compound	space group	theory	result
orthorhombic Nb2BN	Cmcm, No. 63	DFT (r2SCAN)	cell volume per atom 11 A^3/atom
orthorhombic In3FeCaO4	Pmmn, No. 59	DFT (r2SCAN)	formation energy -1.5 eV/atom
trigonal AlGdO2	P-3, No. 147	DFT (r2SCAN)	formation energy -3.0 eV/atom
cubic GaKTe2	I213, No. 199	hybrid DFT (HSE06)	cell volume per atom 36 A^3/atom